DFT results

Q: What does DFT (LDA) give for the (0001) β-Si3N4 surface (slab thickness = 5.8 Å)?
A: The ionization energy is 6.47 eV.

Task: estimate the DFT-PBEsol result for a neutral silicon-site vacancy (VSi) (site 3 of 10) in monoclinic Ge2Si5 in #8 (cell size N_atoms = 42).
Answer: average displacement of first-nearest-neighbor atoms away from the defect site -0.533 Å and largest displacement of a host atom 1.892 Å

Q: What does PW91 give for a neutral Ti vacancy (site 3 of 3) in Be4HfTi3Si4 in P2/m (24-atom cell, from the pure elements) (remark: doubtful: it includes the strain energy of another functional's geometry)?
A: The formation energy E_f is 3.51 eV.

Q: What does RPBE give for the (001) monoclinic Ni3Al4 surface in #12 (slab thickness = 9.0 Å) (remark: doubtful: it includes the strain energy of another functional's geometry)?
A: The specific surface energy is 1.42 J/m2.

Q: What does SevenNet-l3i5 (machine-learned potential) give for cubic Sr4Al6O13 in #217?
A: The formation energy from the elements is -3.03 eV atom⁻¹.

Task: estimate the MACE-MPA-0 (machine-learned potential) result for a neutral bismuth-site vacancy (VBi) in hexagonal K2Hg2BiSb in #187 (relative to the pure elements, supercell of 24 atoms).
Answer: formation energy E_f 0.52 eV

Task: estimate the DFT-PBEsol result for the (100) monoclinic CoCu surface in #12 (slab thickness = 4.0 Å).
Answer: work function 4.90 eV

Task: estimate the DFT (LDA) result for the (11-20) beta-Nb2N surface in #162 (slab thickness = 7.8 Å).
Answer: average DOS within approximately ±0.2 eV of the Fermi level 0.664 states/eV per atom

Task: estimate the DFT-PBE result for a sheet of GeSb2SeTe3 (remark: doubtful).
Answer: CBM depth below vacuum 3.75 eV

Task: estimate the DFT (r2SCAN) result for a (100) film of NaFeAs (about 8 Å thick (on the ordered crystal's own axes), with Ga for the outermost As).
Answer: average DOS within approximately ±0.2 eV of the Fermi level 0.350 states/eV per atom, spin polarization around the Fermi energy -54.15 % and largest atomic spin magnetic moment 2.819 μB

Task: estimate the DFT-PBE result for Pb3Cd2SeTe4 in R-3m (remark: doubtful: the gap is so narrow that the bands may be crossed or inverted).
Answer: calculated smallest valence-to-conduction band gap at the same k-point 0.783 eV

Q: What does DFT-PBEsol give for the (10-10) hcp Ru surface in #194 (slab thickness = 9.3 Å)?
A: The specific surface energy is 3.42 J/m2.

Task: estimate the DFT (LDA) result for the (11-20) trigonal Ge5Si surface in #156 (H-capped slab of thickness 8.1 Å).
Answer: calculated smallest valence-to-conduction band gap at the same k-point 1.345 eV

Task: estimate the DFT-PBEsol result for InAlO3 in Imma.
Answer: average electron effective mass 0.27 m₀

Q: What does DFT (r2SCAN) give for monoclinic Zn6S2Se3Te in #6?
A: The average electron effective mass is 0.15 m₀.

Q: What does SevenNet-0 (machine-learned potential) give for YInGeMoS8 in I-4m2 (remark: doubtful: the cell and its end members may not have kept one structure)?
A: The enthalpy of mixing ΔH_mix from the I-4m2 end members Y2GeMoS8 and In2GeMoS8 is 78.68 meV/atom.

Q: What does DFT (r2SCAN) give for monoclinic ordered Ga1.5Al0.5AsBi in #6 (remark: doubtful: it includes the strain energy of another functional's geometry)?
A: The formation energy from the elements is -0.18 eV atom⁻¹.

Q: What does DFT-PBE give for ThCr2Si2-type BaCo2As2 in I4/mmm?
A: The volume per atom is 20.0 Å^3/atom.

Task: estimate the HSE06@PBE result for the (0001) surface of α-quartz SiO2 in P3221 (7.4 Å film).
Answer: calculated band gap 5.41 eV
Experiment gives bulk SiO2 (quartz, P3121) a band gap of 9.0 eV (approximate).

Q: What does DFT-PBEsol give for oxygen incorporated on the nitrogen sublattice (ON) (next to 2 Hf and 4 Ti) in monoclinic ordered Hf0.25Ti0.75N in #12 (doped with 12.5% oxygen)?
A: The lattice parameter along the a axis is 10.02 Å, the length of lattice vector b is 3.039 Å, the unit-cell parameter c is 5.287 Å, the mean distance between the dopant and its 6 nearest neighbours is 2.232 Å and the ΔV/V (per-atom volumes) is 0.388 %.

Task: estimate the PET-OMat-S (machine-learned potential) result for D022 TaGa3.
Answer: formation energy from the elements -0.16 eV atom⁻¹

Task: estimate the PBE+D3 result for orthorhombic CaMg in #65.
Answer: average DOS within approximately ±0.2 eV of the Fermi level 0.670 states/eV per atom

Q: What does DFT-PBE give for neutral oxygen in an interstitial position (O_i) in cubic LaB6 in #221 (28-atom host supercell, B-rich regime) (remark: doubtful: it includes the strain energy of another functional's geometry)?
A: The formation energy E_f is 0.66 eV.

Task: estimate the revPBE result for orthorhombic TaWO4 in #65 (remark: doubtful: the cell's symmetry or starting geometry may have kept it from a lower structure).
Answer: average DOS within approximately ±0.4 eV of the Fermi level 0.434 states/eV per atom